DFT results

[r²SCAN] ScTi2N2 (R-3m, rhombohedral): calculated band gap = 0.00 eV
[r²SCAN+rVV10] columbite-(Mn) (MnNb2O6): largest atomic moment = 4.09 μB, magnetisation = 0.00 T, lead of parallel spins over the best other order = -3 meV per magnetic atom
[r²SCAN with independent particles and HSE06's gap] Cs2SiS3 (C2/m, monoclinic), gap: HSE06, wavelength: 589, thickness: 500: spread of the onset of absorption between polarisations = 0.25 eV, absorption coefficient at 589 nm = 0.00 per μm, limiting solar efficiency of a film 500 nm thick = 0.0 %, electronic permittivity by independent particles = 3.52, Abbe number = 25.0
[r²SCAN] Mo16CoNi31 (Fmm2, orthorhombic): shear modulus = 105 GPa, Young's modulus = 276 GPa
[r²SCAN] Ti6VIr5 (Cmmm, orthorhombic): bulk modulus = 230 GPa
[HSE] γ-Mo4O11 (Pnma, orthorhombic): energy of formation = -1.92 eV per atom [observed: Mo4O11 (mP60, P21/c): formation enthalpy -2834 kJ/mol (single crystal, 298.15 K, derived from peritectic phase equilibrium)]
[HSE] BaCu2S2 (Pnma, orthorhombic): calculated least direct gap = 2.07 eV, calculated band gap with spin-orbit coupling = 2.07 eV [observed: band gap 2.3 eV (α)]
[r²SCAN+rVV10] Sc2SeS2 (Immm): shear modulus = 39 GPa, Young's modulus = 97 GPa